gas-phase reaction [BH2Et]2 → 2 BH2Et
functional: a collision-limit estimate on r²SCAN-D4//PBE0-D3(BJ)
remark: not checked against measurements
log₁₀ of the upper-bound high-pressure-limit rate coefficient in s⁻¹ at 200 °C: 3.9
log₁₀ of the upper-bound high-pressure-limit rate coefficient in s⁻¹ at 300 °C: 6.8
log₁₀ of the upper-bound high-pressure-limit rate coefficient in s⁻¹ at 400 °C: 8.8

the gas-phase reaction CFCl3 → CFCl2 + Cl
functional: a collision-limit estimate on PBE0-D3(BJ)
remark: not checked against measurements
log₁₀ of the upper-bound high-pressure-limit rate coefficient in s⁻¹ at 200 °C: -15.5
log₁₀ of the upper-bound high-pressure-limit rate coefficient in s⁻¹ at 300 °C: -9.7
log₁₀ of the upper-bound high-pressure-limit rate coefficient in s⁻¹ at 400 °C: -5.6

the gas-phase reaction ScCl2(hmds) → ScCl2 + hmds, hmds: bis(trimethylsilyl)amido
functional: a collision-limit estimate on CCSD(T)//PBE0-D3(BJ)
remark: not checked against measurements
log₁₀ of the upper-bound high-pressure-limit rate coefficient in s⁻¹ at 200 °C: -36.2
log₁₀ of the upper-bound high-pressure-limit rate coefficient in s⁻¹ at 300 °C: -26.2
log₁₀ of the upper-bound high-pressure-limit rate coefficient in s⁻¹ at 400 °C: -19.2

gas-phase reaction Sb(iPr)3 → Sb(iPr)2 + iPr
functional: a collision-limit estimate on r²SCAN-D4//PBE0-D3(BJ)
remark: not checked against measurements
log₁₀ of the upper-bound high-pressure-limit rate coefficient in s⁻¹ at 200 °C: -0.6
log₁₀ of the upper-bound high-pressure-limit rate coefficient in s⁻¹ at 300 °C: 3.0
log₁₀ of the upper-bound high-pressure-limit rate coefficient in s⁻¹ at 400 °C: 5.5

gas-phase reaction La(SiH3)3 → La(SiH3)2 + SiH3
functional: a collision-limit estimate on PBE0-D3(BJ)
remark: not checked against measurements
log₁₀ of the upper-bound high-pressure-limit rate coefficient in s⁻¹ at 200 °C: -7.4
log₁₀ of the upper-bound high-pressure-limit rate coefficient in s⁻¹ at 300 °C: -3.1
log₁₀ of the upper-bound high-pressure-limit rate coefficient in s⁻¹ at 400 °C: -0.1

gas-phase reaction AlCl2(NEt2) → AlCl2 + NEt2
functional: a collision-limit estimate on PBE0-D3(BJ)
remark: not checked against measurements
log₁₀ of the upper-bound high-pressure-limit rate coefficient in s⁻¹ at 200 °C: -20.3
log₁₀ of the upper-bound high-pressure-limit rate coefficient in s⁻¹ at 300 °C: -13.3
log₁₀ of the upper-bound high-pressure-limit rate coefficient in s⁻¹ at 400 °C: -8.4

gas-phase reaction Pd(triaz)2 → Pd(triaz) + triaz, triaz: 1,3-diisopropyltriazenido
functional: a collision-limit estimate on r²SCAN-D4//PBE0-D3(BJ)
remark: not checked against measurements
log₁₀ of the upper-bound high-pressure-limit rate coefficient in s⁻¹ at 200 °C: -12.4
log₁₀ of the upper-bound high-pressure-limit rate coefficient in s⁻¹ at 300 °C: -6.3
log₁₀ of the upper-bound high-pressure-limit rate coefficient in s⁻¹ at 400 °C: -2.0

gas-phase reaction Cr(CO)5(PEt3) → Cr(CO)5 + PEt3
functional: a collision-limit estimate on ωB97M(2)//PBE0-D3(BJ)
remark: not checked against measurements
log₁₀ of the upper-bound high-pressure-limit rate coefficient in s⁻¹ at 200 °C: -6.2
log₁₀ of the upper-bound high-pressure-limit rate coefficient in s⁻¹ at 300 °C: -1.6
log₁₀ of the upper-bound high-pressure-limit rate coefficient in s⁻¹ at 400 °C: 1.6